{"formula": "Hf6RuSi2", "sg": "P-62m", "xc": "r2SCAN", "formation energy [eV per atom]": -0.6}
{"formula": "tetragonal Pt-Cu-Ag compound PtCuAg2", "sg": "P4mm", "xc": "r2SCAN", "states at Fermi level with spin-orbit coupling [per eV per atom]": 0.33}